Calculated properties

Task: estimate the HSE06 on r2SCAN geometries result for Cd-substituted InP (F-43m, 3.7% Cd occupancy on the In site, 7.3×10²⁰ cm⁻³) (periodic array of neutral dopants, at the undoped r2SCAN+rVV10 lattice, no spin-orbit coupling) (remark: this method missed its lab check).
Answer: rise of the absorption edge 0.327 eV, optical effective mass of the holes 0.502 m_e and unscreened plasma energy 1.41 eV

Task: estimate the r2SCAN meta-GGA result for C-substituted InP (F-43m, 3.7% C occupancy on the P site, 7.3×10²⁰ cm⁻³) (periodic array of neutral dopants, at the undoped r2SCAN+rVV10 lattice, no spin-orbit coupling) (remark: the same calculation in HSE06 missed its lab check).
Answer: rise of the absorption edge (undoped host with as many holes in rigid bands) 0.359 eV, optical effective mass (undoped host with as many holes in rigid bands) 0.517 m_e and unscreened plasma energy (undoped host with as many holes in rigid bands) 1.39 eV

Task: estimate the HSE06 on r2SCAN geometries result for 1.85 at.% Te-substituted Ge (Fd-3m, impurity density 8.1×10²⁰ cm⁻³) (periodic array of neutral dopants, at the undoped r2SCAN lattice, no spin-orbit coupling, conduction band edge taken at L) (remark: this method missed its lab check).
Answer: rise of the absorption edge (undoped host with as many electrons in rigid bands) 0.615 eV, optical effective mass (undoped host with as many electrons in rigid bands) 0.212 m_e and unscreened plasma energy (undoped host with as many electrons in rigid bands) 3.24 eV

Task: estimate the TASK on r2SCAN geometries result for InAs (F-43m) with C on 1.56% of the As sites (2.8×10²⁰ cm⁻³) (periodic array of neutral dopants, at the undoped r2SCAN+rVV10 lattice, no spin-orbit coupling) (remark: the same calculation in HSE06 missed its lab check).
Answer: rise of the absorption edge 0.185 eV, optical effective mass of the holes 0.459 m_e and unscreened plasma energy 0.913 eV